interstitial O near the interface of amorphous Al2O3 on amorphous SiO2, 5.6 Å into the amorphous SiO2 from interface 1, bonded to 1 O + 1 Si at charge +1, bonded to 2 Si at charge -2 by r²SCAN (remark: one site in one model; shallow levels aren't counted) -> preferred charge state for a Fermi level at the valence band top of amorphous Al2O3 0.00 e, thermodynamically stable charge state for E_F at the a-Al2O3 CBM -2 e